Calculated properties

When the (010) surface of WMoGe2Si2 [Amm2] (9.2 Å film) is calculated with HSE06 (remark: doubtful: it includes the strain energy of another functional's geometry), the surface energy γ is 2.3 J/m2.

We ran optPBE-vdW on Ge_Cd in wurtzite cadmium sulphide (1-in-18 replacement) (remark: doubtful: it includes the strain energy of another functional's geometry) and found that its energy of substitution is 1.3 eV.

When a neutral Pd vacancy (8-fold site) in Pd4CuAl3 [P4/mmm] (32-atom cell, from the pure elements) is calculated with OFR2 (remark: doubtful: it includes the strain energy of another functional's geometry), the defect formation energy is 1.7 eV.

We ran HSE06 on Cr_Mo (site 1 of 3) in trigonal SnMo₃S₇Te [P3m1] (1-in-9 replacement) and found that its average DOS within approximately ±0.4 eV of the Fermi level is 0.071 states/eV per atom, its net spin magnetic moment per cell is 0.049 μ_B and its maximum atom-resolved spin moment is 2.463 μ_B.

We ran v2-sregTM on Zn_Mg in tetragonal ordered MgIn₄.₅Ga₀.₅ [P4/mmm] (1-in-4 replacement) and found that its average DOS within approximately ±0.4 eV of the Fermi level is 0.417 states/eV per atom.

When the (101̄0) surface of trigonal AlCo₄W [P3̄m1] (film 4.0 angstroms in thickness) is calculated with HSE06, the workfunction is 4.4 eV.

When a neutral H interstitial in Mo7RuN8 [P3m1] (32-atom cell) is calculated with HSE06, the average DOS within approximately ±0.4 eV of the Fermi level is 0.240 states/eV per atom.

We ran PBEsol on the (010) surface of monoclinic Ba₂GeNAs [P2₁/m] (film 10.4 angstroms in thickness) and found that its surface energy γ is 0.5 J/m2.

When I_Te in monoclinic Ga₂CuAgSe₂Te₂ [C2] (1-in-10 replacement) is calculated with HSE06, the computed largest Eg near the Fermi energy is 1.019 eV and the computed highest occupied to lowest unoccupied eigenvalue gap is 0.000 eV.

When neutral Va_Ni in hexagonal Pb₃NiY₅ [P6₃/mcm] (36-atom simulation cell) is calculated with r²SCAN, the average DOS within approximately ±0.4 eV of the Fermi level is 0.636 states/eV per atom.

When Sn_As (site 4 of 4) in orthorhombic AlGa₃In₂As₆ [Pmm2] (1-in-12 replacement) is calculated with PBEsol, the energy of substitution is 1.2 eV.

When the (100) surface of Pd2CuIn [I4/mmm] (10.1 Å film) is calculated with HSE06, the computed energy band gap is 0.0 eV.

When a (110) film of FeNi (≈9-Å-thick layer, film plane {100} in the underlying cubic frame, outermost Fe exchanged for Co) is calculated with vdW-DF-cx, the workfunction is 4.5 eV.

When N_P (next to 4 Ga) in orthorhombic ordered In₀.₂₅Ga₀.₇₅P [Amm2] (1-in-16 replacement) is calculated with PBEsol0, the computed largest Eg near the Fermi energy is 1.530 eV and the computed highest occupied to lowest unoccupied eigenvalue gap is 1.530 eV.

When the (110) surface of tetragonal PbZrO₄ [I4₁/a] (film 3.7 angstroms in thickness) is calculated with MACE-MPA-0 (machine-learned potential), the surface energy γ is 0.7 J/m2.

When neutral Va_Hf in triclinic HfAt₄ [P1̄] (in the hafnium-rich limit, using a cell of 30 atoms) is calculated with PET-MAD-S 1.6+D3(BJ) (machine-learned potential), the defect formation energy is 4.3 eV.

When Si_Ga in tetragonal AlGa₄Ir [I4/mcm] (1-in-16 replacement) is calculated with r2SCAN+D3(BJ)-ATM (remark: doubtful: it includes the strain energy of another functional's geometry), the energy of substitution is 0.0 eV.

When the (110) surface of monoclinic V₂Ti₃N₄ [C2/m] (film 11.1 angstroms in thickness) is calculated with HSE12s, the average DOS within approximately ±0.2 eV of the Fermi level is 0.199 states/eV per atom.

When S_Se in a sheet of Si₂Se (1-in-16 replacement) is calculated with LDA, the conduction band minimum below the vacuum level is 4.9 eV.

When the (110) surface of tetragonal AgAuMn [I4mm] (film 11.8 angstroms in thickness) is calculated with PBEsol, the net magnetization is 1.4 μ_B/atom.

We ran LDA on the (101̄1) surface of rhombohedral InCu₂Ag₂ [R3̄m] (film 5.0 angstroms in thickness) (remark: doubtful: it includes the strain energy of another functional's geometry) and found that its surface energy γ is 1.1 J/m2.

We ran LDA on the (100) surface of VPt7 [I4/mmm] (3.9 Å film) (remark: doubtful: it includes the strain energy of another functional's geometry) and found that its surface energy γ is 2.8 J/m2.

We ran SevenNet-0 (machine-learned potential) on Os3As2 [P-3m1] and found that its V/N is 16 Å^3/atom.

When the (010) surface of monoclinic TiGeN₂O [Cc] (film 12.0 angstroms in thickness) is calculated with HISS, the VBM depth below vacuum is 6.5 eV.

When the (001) surface of orthorhombic Co₂TaB₄ [Immm] (film 18.5 angstroms in thickness) is calculated with HSE06 (remark: doubtful: it includes the strain energy of another functional's geometry), the surface energy γ is 3.1 J/m2.

When Ta_Ca (18-fold site) in triclinic Zn₇Pt₄Ca₃ [P1̄] (1-in-6 replacement) is calculated with MACE-MPA-0 (machine-learned potential), the energy of substitution is 2.3 eV.

When Ta_V in tetragonal Fe₂VNb [P4/mmm] (1-in-8 replacement) is calculated with r2SCAN+rVV10 (remark: doubtful), the average DOS within approximately ±0.4 eV of the Fermi level is 0.810 states/eV per atom, the spin polarization P close to the Fermi level is 21.20 %, the net spin magnetic moment per cell is 18.59 μ_B and the maximum atom-resolved spin moment is 2.243 μ_B.

We ran r2SCAN+D3(BJ)-ATM+SOC on Ta2MoZn [P4/mmm] and found that its average DOS within approximately ±0.4 eV of the Fermi level is 0.444 states/eV per atom.

When monoclinic ordered Al₀.₅Ga₁.₅SiO₅ [Cm] is calculated with r²SCAN, the calculated density is 4.785 g/cc, the average nearest-neighbor distance is 1.799 Å, the unit cell dimension a is 9.558 Å, the unit cell dimension b is 3.539 Å, the c is 9.282 Å and the β (conventional cell) is 90.74 deg.

When Na2MgSnSe4 [I-4] is calculated with PBEsol, the lowest Γ-point phonon frequency excluding acoustic modes (imaginary reported as negative) is 49.87 cm⁻¹.

We ran PBEsol on Pt_Ti in cubic NbTiBa₂O₆ [Fm3̄m] (1-in-4 replacement) (remark: doubtful) and found that its average DOS within approximately ±0.4 eV of the Fermi level is 0.213 states/eV per atom.

When W_V in tetragonal RhV [P4/mmm] (1-in-16 replacement) is calculated with SOGGA (remark: doubtful: it includes the strain energy of another functional's geometry), the energy of substitution is 0.4 eV.